Simulation summary

r2SCAN+rVV10 predicts that the reaction H* + H* → H2(g) (recombinative desorption) at two bonded surface atoms (Ga-H and As-H) on otherwise clean GaAs(110), strained by +1.5% in its plane (1.39 nm² cell) has a Bader charge of the reacting As atom at the transition state of -0.56 e and a Bader charge of the reacting Ga atom at the transition state of 0.79 e.
r2SCAN+rVV10 predicts that the reaction H* + H* → H2(g) (recombinative desorption) at two bonded surface atoms (In-H and As-H) on otherwise uncovered (110) surface of GaAs (1.35 nm² surface cell) has a Bader charge of the reacting As atom at the transition state of -0.58 e and a Bader charge of the reacting In atom at the transition state of 0.86 e.